(001)-oriented LaIr4B4 surface [P4_2/n], film thickness 4.0 Å by rev-vdW-DF2 => work function φ 4.8 eV
Pb4SSe3 [Imm2], neutral antisite lead on the selenium sublattice (PbSe) (site 2 of 2), 32-site supercell, all Δμ = 0 relative to the elemental phases by PBEsol => formation enthalpy 2.8 eV
(10-10)-oriented Y3PdZn3Ge2 surface [P-62m], film thickness 11.8 Å by r2SCAN => γ_surf 1.4 J m⁻²
Pt3Ag [I4/mmm], zinc on the silver site (ZnAg), 1 of 8 replaced by BEEF-vdW => substitution energy -1.3 eV
MgV2Ga4 [I4/mmm], zirconium on the vanadium site (Zr_{V}), 1 of 8 replaced by PBEsol+DMFT (remark: doubtful: the result may owe much to the strain of another method's geometry) => largest paramagnetic-state d-shell local moment at long times 0.922 Bohr magnetons, largest unscreened (instantaneous) d-shell local moment 2.118 Bohr magnetons
Ta6NbMo [Cmmm], neutral C interstitial, 32-atom cell, from the pure elements by HSE06 (remark: doubtful: it includes the strain energy of another functional's geometry) => formation enthalpy -1.6 eV
(010)-oriented Ag2GeS3 surface [P2_1/c], film thickness 9.7 Å by LDA (remark: doubtful: it includes the strain energy of another functional's geometry) => γ_surf 0.3 J m⁻²
TaB [Cmcm], Hf substituting for Ta, 1 in 14 by r2SCAN => substitution energy 0.1 eV